First-principles data

| Formula | Case | Method | Smallest bond length between C of the adsorbate and Ru of the surface [Å] | Smallest bond length between O of the adsorbate and Ru of the surface [Å] | Carbon–hydrogen bond length in the adsorbate [Å] | C–C bond length in the adsorbate [Å] | Carbon–oxygen bond length in the adsorbate [Å] | Oxygen–hydrogen bond length in the adsorbate [Å] |
|---|---|---|---|---|---|---|---|---|
| CH2CH2OH adsorbed on Ru(0001) precovered with 5.9 Cl per nm² | 1.02 nm² cell | rev-vdW-DF2 | 2.16 | 2.14 | 1.10 | 1.51 | 1.46 | 1.00 |